Calculated properties

We ran Meep, on r²SCAN+rVV10 on Ag3BiTe4 (C2/m) and found that its extinction ratio of the wire grid at 248 nm is 18.6 dB and its optical transmission through the wire-grid polarizer (WGP) at 248 nm is 43 %.
We ran r²SCAN with the gap of HSE06, with independent particles on Co3O4 (Fd-3m) and found that its 365 nm k value of the film is 0.40 and its film refractive index at 365 nm is 3.60.
We ran r2SCAN on AgZnInTe3 (I-42d) and found that its electronic dielectric permittivity ε_el (r2SCAN meta-GGA) is 9.09.
When Ti2MnSr3O9 (P-3m1, trigonal) is calculated with r²SCAN+U, the largest local moment is 2.55 μ_B, the saturation magnetic polarisation J_s is 0.00 T and the energy gain of the FM state over the most stable alternative spin configuration is -10 meV per magnetic atom.
We ran strained cells' stresses (r²SCAN+rVV10) on SnPb3Te4 (R-3m, rhombohedral) (temperature: 600, bands: hse06, carriers: holes, doping: 19) and found that its input longitudinal modulus for the AMSET calculation is 83 GPa.
When PtSi3P2 (P1, triclinic) is calculated with DD-RSH-CAM with spin-orbit coupling, the theoretical smallest vertical gap relative to the band gap E_g, both from DD-RSH-CAM is 0.67 eV.
When BiBa4AsO(001) surface (I4mm, tetragonal) is calculated with r²SCAN+rVV10, the E_surf is 0.5 J/m^2.
When Tl4Rb2O7(0001) surface (P-31m, trigonal) is calculated with r²SCAN+rVV10, the E_surf is 0.8 J/m^2.
When RuMgO4 (P2/c, monoclinic) is calculated with Meep, on r²SCAN with the gap of HSE06, the polarization contrast ratio of the wire grid at a wavelength of 365 nm is 15.1 dB and the optical transmittance of the wire grid at a wavelength of 365 nm is 71 %.
We ran r²SCANh on Cu2InGaS4 (I-42m) and found that its net spin moment is 0.0 μB per atom.
We ran r²SCAN with the gap of VASP's G0W0@r²SCAN, with independent particles on spinel Mn2CdO4 (gap: G0W0, wavelength: 248, period: 100, width: 30, height: 150) and found that its film refractive index at 248 nm is 2.82 and its 248 nm k value of the film is 0.64.
When In3AlP4 (I-42m) (temperature: 300) is calculated with derived from AMSET without the carriers' screening of phonons (r²SCAN's bands fitted to HSE06's, with spin-orbit coupling), and from the phonons' Boltzmann equation (r²SCAN+rVV10), the peak p-type ZT at 900 K with the lattice thermal conductivity scaled from 300 K is 0.375.
We ran strained cells' levels (r²SCAN, without spin-orbit coupling) on Sn2BaS3 (P2_1/m, monoclinic) and found that its deformation potential constant for holes is 0.7 eV.
When Bi2Sc3Se (Fddd, orthorhombic) is calculated with G0W0@r²SCAN, the τ_e at 2 eV (G₀W₀) is 2.4 fs, the single-shot GW inelastic MFP of excited electrons at 2 eV is 0.5 nm, the single-shot GW inelastic MFP of excited electrons at 5 eV is 0.6 nm, the hot-hole lifetime at 2 eV (G0W0) is 11.0 fs and the inelastic mean free path (IMFP) of 2 eV holes from G₀W₀ is 2.75 nm.
When C54 TiSi2 (Fddd) is calculated with r2SCAN, the phonon-limited resistivity at room temperature along the most conductive direction (r2SCAN, with any spin-orbit correction) is 10.32 μΩ·cm.
When Si2CN4 (Aea2, orthorhombic) is calculated with HSE06, of the electrons alone, at long wavelengths, the refractive index anisotropy (Δn) is 0.388 and the index of refraction (n) is 1.807.
We ran DD-r²SCANH with spin-orbit coupling on CdH4P2O4 (C2/c, monoclinic) and found that its theoretical band gap is 8.5 eV.
When W2P3 (C2/m) is calculated with r2SCAN, the B_0 is 151 GPa.
We ran r²SCAN+rVV10 with the gap of HSE06, with independent particles on TlSe-type InTlTe2 and found that its 193 nm k value of the film is 2.24 and its film refractive index at 193 nm is 1.17.
When Ni15O16 (R-3m, rhombohedral) is calculated with r2SCAN, the theoretical density is 6.65 g/cm³, the energy relative to competing phases is 30 meV/atom, the E_coh per atom is 4.85 eV atom⁻¹ and the DOS at the Fermi level is 0.26 per eV per atom.
When the (01-12) surface of Ti8Al4CN3 (P-3m1) is calculated with r2SCAN, the E_surf is 2.1 J/m^2.
We ran r2SCAN on CrMgO4 (Cmcm, orthorhombic) and found that its B_0 is 72 GPa.
When SnBeCu2Te4(211) surface (I-42m, tetragonal) is calculated with r²SCAN+rVV10, the E_surf is 0.5 J/m^2.
When NiY2P2(10-13) surface (P6_3/mmc, hexagonal) (no spin) is calculated with r2SCAN, the E_surf is 1.4 J/m^2.
When the (0001) surface of Ba3IrN3 (P63/m) is calculated with r2SCAN, the E_surf is 0.5 J/m^2.
When Ag3Pd4 (Immm, orthorhombic) is calculated with r2SCAN, the r.m.s. velocity on the Fermi surface is 5.98 10⁵ m/s, the a-axis plasma frequency is 6.33 eV, the Drude plasma frequency for E ∥ b is 5.11 eV and the c-axis plasma frequency is 4.67 eV.
We ran r2SCAN on Pd3LaS4 (Pm-3n, cubic) and found that its B_0 is 108 GPa.
When Mn2HgCuO6 (C2/m, monoclinic) is calculated with r²SCAN+U (remark: without LO-TO splitting), the ω_max(Γ) is 693 cm⁻¹.
When Co4FeMn3 (P4/mmm, tetragonal) is calculated with r2SCAN, the theoretical density is 8.25 g/cm³, the energy relative to competing phases is 48 meV/atom, the E_coh per atom is 4.31 eV atom⁻¹ and the DOS at the Fermi level is 0.64 per eV per atom.
We ran G0W0@r²SCAN, with spin-orbit coupling where it matters, at 300 K on Hf5SrBa4O15 (R-3m, rhombohedral) and found that its hole DOS effective mass (G0W0) is 5.14 m0.
We ran r2SCAN on Pd3CaO4(221) surface (Pm-3n, cubic) and found that its E_surf is 1.6 J/m^2.
We ran PBEsol, with the gap widened to HSE06's on Au3Cs3P2 (R-3m, rhombohedral) and found that its ion-clamped dielectric constant (E_g increased to the HSE06 value) is 6.4 and its total (electronic + ionic) dielectric constant with the gap shifted to that of HSE06 is 13.1.